DFT results

Task: estimate the r²SCAN + T-matrix result for an interstitial Fe atom (Fe$_{i}$) in beta-trisilicon tetranitride (P6$_{3}$/m) (neutral defect with 2 unpaired electrons) (remark: not checked against measurements; leaves out scattering by the defect's spin or reorientation; this method makes the pure crystal's conductivity far too high; rough, as an atom is too loosely held to be harmonic).
Answer: lowest resonance frequency of phonon scattering from scattering phase shifts, sharp and broad resonances alike 1.8 THz

Q: What does HSE06 (partly with r²SCAN force constants) + T-matrix give for Fe on C's site in 3C-SiC (F-43m) (neutral, Fe relaxed off the site, like an interstitial beside a vacancy) (remark: not checked against measurements; from a small supercell, whose images affect the defect strongly)?
A: The lowest resonance frequency of phonon scattering from scattering phase shifts, sharp and broad resonances alike is 3.8 THz.